Computed values

Crystal; Space group; System; Theory; Remark; Result
tetragonal Ru3CoAl4; No. 139; biaxially strained by +0.5% in the (110) plane; LDA; -; volume 12.6 A^3/atom
monoclinic CCl3F3Ge; No. 12; +2% uniaxial strain parallel to [100]; HSE06+D3; -; computed VBM–CBM gap 6.47 eV
MnPtAu2; P4/mmm; -; PBEsol; "not the ground state; doubtful"; E_MCA (positive: easy axis, negative: easy plane) 0.079 meV per atom
monoclinic TeAsI; No. 11; biaxially strained by +2.4% in the (100) plane; GW (G0W0 from r2SCAN); -; computed VBM–CBM gap 1.41 eV
CaSnCl6; R-3; -; r2SCAN; -; B_0 23 GPa
trigonal YbHg2P2; No. 164; -; HSE06; without LO-TO splitting; ω_max(Γ) 228 1/cm
CuAgZnBr4; P1; -; PBEsol; -; volume 26.9 A^3/atom
monoclinic KTiSe2; No. 15; lattice parameters set to RbTiSe2 values; r2SCAN; doubtful; orientationally averaged effective hole mass (harmonic average) 3.648 m_e
tetragonal LaFeSi3; No. 107; under uniaxial strain of -4.5% in the [110] direction, other dimensions fixed; r2SCAN; -; "average nearest-neighbour interatomic distance 2.384 Å; minimum distance from Fe to its nearest neighbors 2.250 Å; d_max from Fe to its first coordination shell 2.258 Å"
orthorhombic ordered SrCuSi0.5Ge2.5; No. 38; -; BLYP; doubtful: it includes the strain energy of another functional's geometry; ΔE_f -0.23 eV per atom
monoclinic Sb2PTe3; No. 8; +1% uniaxial strain parallel to [001]; r2SCAN+D3(BJ); doubtful: the cells may differ in a second way, such as a distortion that only some of them made, so their differences needn't come from the stated change; "total energy per atom referenced to zero strain -1.142 meV per atom; σ (uniaxial, tension positive) 0.444 GPa"
cubic MnRh2S4; No. 227; -; PBEsol; -; CBM effective mass 0.47 m_e
orthorhombic RbScGaF7; No. 71; -; GW (G0W0 from r2SCAN); -; computed VBM–CBM gap 9.45 eV
MgCdNi4Ga2; Cmmm; -; MACE-MPA-0 (machine-learned potential); without LO-TO splitting; ω_max(Γ) 306 1/cm
HfZr4Zn5; P4/mmm; -0.8% uniaxial strain along [100]; PBEsol; -; volume 17.7 A^3/atom
Ag5Sn2; P-1; -0.8% biaxial strain in the (010) plane; PET-MAD-S 1.6 (machine-learned potential); -; volume 19.4 A^3/atom